DFT results

When the (110) surface of tetragonal RuWTaTi (P4mm, #99) (13.3 Å thick layer) is calculated with r2SCAN+rVV10, the density of electronic states g(E) within roughly 0.2 eV on either side of the Fermi level is 0.809 states/eV per atom.
When NiAgBi2 (P-3m1) is calculated with DFT (LDA), the density of electronic states g(E) within roughly 0.2 eV on either side of the Fermi level is 0.410 states/eV per atom, the ⟨vF⟩ is 6.915 10⁵ m/s, the VRH shear modulus G is 30.30 GPa, the E_VRH is 81.97 GPa, the c11 is 130.6 GPa and the c12 is 78.67 GPa.
When a (100) film of PdCu8 (about 12 Å thick ({110} on the underlying cubic axes), with Au for the outermost Cu) is calculated with DFT-r2SCAN, the density of electronic states g(E) within roughly 0.2 eV on either side of the Fermi level is 0.262 states/eV per atom.
When the (10-10) surface of hexagonal SnCu2Zr (P63/mmc, #194) (3.7 Å thick layer) is calculated with HSE12s, the density of electronic states g(E) within roughly 0.2 eV on either side of the Fermi level is 0.247 states/eV per atom.
We ran DFT-HSE06 on the (11-20) surface of rhombohedral Al2Cu4AgNi (R3m, #160) (8.3 Å thick layer) (remark: doubtful) and found that its density of electronic states g(E) within roughly 0.2 eV on either side of the Fermi level is 0.296 states/eV per atom.
When the (11-20) surface of rhombohedral InAu3Sc4 (R-3m, #166) (7.2 Å thick layer) is calculated with SOGGA, the density of electronic states g(E) within roughly 0.2 eV on either side of the Fermi level is 0.903 states/eV per atom.
We ran DFT-HSE06 on the (010) surface of Sr6N2OF3 (C2/m) (5.6 Å film) (remark: doubtful: the average over energy may be far from the value at the Fermi level itself, and can even change the other way) and found that its density of electronic states g(E) within roughly 0.2 eV on either side of the Fermi level is 0.248 states/eV per atom.
When the (110) surface of tetragonal Al5Rh4Ta (P4/mmm, #123) (8.3 Å thick layer) is calculated with optB88-vdW, the density of electronic states g(E) within roughly 0.2 eV on either side of the Fermi level is 0.485 states/eV per atom.
We ran r2SCAN+SOC on the (100) surface of orthorhombic In3B2PAs4 (Imm2, #44) (7.6 Å thick layer) and found that its density of electronic states g(E) within roughly 0.2 eV on either side of the Fermi level is 0.099 states/eV per atom.
We ran HISS on the (100) surface of tetragonal InPt4 (I4/m, #87) (6.3 Å thick layer) (remark: doubtful) and found that its density of electronic states g(E) within roughly 0.2 eV on either side of the Fermi level is 0.554 states/eV per atom.
When the (110) surface of cubic AlIrFeNb (F-43m, #216) (4.3 Å thick layer) is calculated with HISS, the density of electronic states g(E) within roughly 0.2 eV on either side of the Fermi level is 0.196 states/eV per atom, the spin polarization near EF is 0.79 % and the maximum site-projected spin moment is 2.775 Bohr magnetons.
When the (10-10) surface of hexagonal AlLa6Te2 (P-62m, #189) (7.5 Å thick layer) is calculated with HISS, the density of electronic states g(E) within roughly 0.2 eV on either side of the Fermi level is 1.137 states/eV per atom.
We ran DFT-r2SCAN on the (110) surface of tetragonal ordered Mg0.8Zn0.2In (P4/mmm, #123) (6.7 Å thick layer) (remark: doubtful) and found that its density of electronic states g(E) within roughly 0.2 eV on either side of the Fermi level is 0.466 states/eV per atom.
We ran DFT-PBEsol on the (110) surface of tetragonal MnCrVTi (P4mm, #99) (10.2 Å thick layer) and found that its density of electronic states g(E) within roughly 0.2 eV on either side of the Fermi level is 1.212 states/eV per atom.
We ran DFT-HSE06 on the (010) surface of orthorhombic Ga2NiSc (Cmcm, #63) (9.5 Å thick layer) and found that its density of electronic states g(E) within roughly 0.2 eV on either side of the Fermi level is 0.432 states/eV per atom.
When hexagonal Ga2CuTi6 (P-62m, #189) is calculated with DFT-r2SCAN, the density of electronic states g(E) within roughly 0.2 eV on either side of the Fermi level is 0.964 states/eV per atom.
When the (110) surface of Ir2AuZn3 (P4/mmm) (4.4 Å film) is calculated with r2SCAN+SOC, the density of electronic states g(E) within roughly 0.2 eV on either side of the Fermi level is 0.872 states/eV per atom.
We ran DFT (LDA) on the (100) surface of orthorhombic Al2PdTi3 (Cmmm, #65) (9.5 Å thick layer) and found that its density of electronic states g(E) within roughly 0.2 eV on either side of the Fermi level is 1.323 states/eV per atom.
We ran rev-vdW-DF2 on the (100) surface of tetragonal TcCs2Br4I2 (I4/mmm, #139) (15.5 Å thick layer) and found that its density of electronic states g(E) within roughly 0.2 eV on either side of the Fermi level is 1.504 states/eV per atom.
We ran r2SCAN+D3(BJ) on the (110) surface of tetragonal Nb2Ti2ZrN5 (I4mm, #107) (4.4 Å thick layer) and found that its density of electronic states g(E) within roughly 0.2 eV on either side of the Fermi level is 0.583 states/eV per atom.
When orthorhombic Pd4MoNb (Pmmm, #47) is calculated with DFT-PBEsol, the density of electronic states g(E) within roughly 0.2 eV on either side of the Fermi level is 0.640 states/eV per atom.
We ran MS-B86bl on the (11-20) surface of rhombohedral ZnAg2Sr (R3m, #160) (6.8 Å thick layer) (remark: doubtful: the cells may differ in a second way, such as a distortion that only some of them made, so their differences needn't come from the stated change) and found that its density of electronic states g(E) within roughly 0.2 eV on either side of the Fermi level is 0.498 states/eV per atom.
We ran SOGGA on the (11-20) surface of rhombohedral ordered Ag3In0.5Al0.5 (R-3, #148) (3.8 Å thick layer) and found that its density of electronic states g(E) within roughly 0.2 eV on either side of the Fermi level is 0.443 states/eV per atom.
When the (111) surface of cubic Rh3Nb (Pm-3m, #221) (4.4 Å thick layer) is calculated with DFT-HSE06, the density of electronic states g(E) within roughly 0.2 eV on either side of the Fermi level is 0.698 states/eV per atom.